SevenNet-0 (machine-learned potential) run on TaNbO4 (Pmmm), +1.2% uniaxial strain along [010] finished: elastic strain energy = 2.059 meV per atom, σ (uniaxial, tension positive) = 4.570 GPa
PBEsol run on Al2PSb (R3m) finished: computed band gap Eg = 0.36 eV
LDA run on vacancy-ordered double perovskite Cs2PdCl6 (remark: doubtful) finished: harmonic mean of the directional hole effective masses = 2.352 m_0
PBEsol run on TaNbP2 (P-6m2), +0.75% biaxial strain in the (0001) plane finished: lattice parameter a = 3.313 Å, lattice parameter c = 6.605 Å, crystal density = 8.880 g/cm3, avg. NN distance rNN = 2.526 Å, distance from niobium to the closest atom in its first coordination shell = 2.525 Å, d_max from Nb to its first coordination shell = 2.525 Å
LDA (VWN) run on LuNbSe4 (P-6m2) finished: computed band gap Eg = 0.00 eV
PET-OMat-S (machine-learned potential) run on Si3C (R3m) finished: volume = 14.9 Å^3/atom
MACE-MPA-0 (machine-learned potential) run on AuCuFe2Bi2 (P-4m2) (remark: doubtful: it relaxed to a cell whose proportions differ from the given one's by over 8%) finished: lowest q = 0 optical phonon frequency ν_opt (minus sign if imaginary) = 57.15 cm^-1
PBE+D3(BJ) run on Al2SeS (P-6m2), ε_biax = +0.75% in the (0001) plane finished: static dielectric constant ε0 = 8.3
PBEsol run on chalcopyrite AgGaSe2, (001) biaxial strain, ε∥ = -3.6%, ε⊥ = 0 finished: elastic strain energy = 28.85 meV per atom, average in-plane stress (σxx + σyy)/2 (tensile > 0) = -5.755 GPa
PBE+D3(BJ) run on GaTe (P6_3/mmc), cell parameters taken from GaSe finished: stiffness matrix element C33 = 126.6 GPa, stiffness matrix element C44 = 26.13 GPa, Poisson's ratio (Hill) = 0.298
GFN1-xTB (tight binding) run on Ge3C2 (R3m) finished: density of states within about 0.2 eV of the Fermi energy = 0.223 states/eV per atom
PET-MAD-S 1.6 (machine-learned potential) run on hexagonal WSi2 (P6_222), ε_biax = -1% in the (11-20) plane finished: elastic strain energy = 4.438 meV per atom, average in-plane stress (σxx + σyy)/2 (tensile > 0) = -5.295 GPa